Calculated properties

We ran optB88-vdW//rev-vdW-DF2 on SiHCl3* → SiCl3* + H* on Si-terminated CoSi2(111) with 4.0 Cp nm⁻² preadsorbed (simulation cell of 1.49 nm² in the surface plane) (remark: the same calculation in rev-vdW-DF2 missed its lab check on clean surfaces' barriers; the layer has a lower arrangement that the search missed; the barrier may be too low, as DFT didn't follow the whole path) and found that its forward barrier E_a,fwd, referenced to the adsorbed reactant is 1.52 eV and its apparent activation energy relative to the gas-phase reactant is 0.92 eV.
We ran RPBE//rev-vdW-DF2 on the reaction Hf(NH3)CpCl3* → Hf(HCl)(NH2)CpCl2* on Hf/N-terminated HfN(100) (remark: an adsorbate's ring lies on the surface, and has nearly left its metal; the barrier may be far too high, as the path may not begin at the reactant's lowest pose; a reactant or product has no intact minimum; further bonds break past the saddle) and found that its forward barrier E_a,fwd, referenced to the adsorbed reactant is 1.81 eV.